DFT results

HSE06 predicts that the point defect Si_O in Ca3OSi in Imma, no. 74 has a transition level above valence band (-1/-2) of 0.48 eV and a transition level below conduction band (-1/-2) of 0.11 eV.
r²SCAN predicts that In on Hf's site next to Si on Hf's site in monoclinic HfO2 in P21/c has a transition level above valence band (0/-1) of 0.48 eV.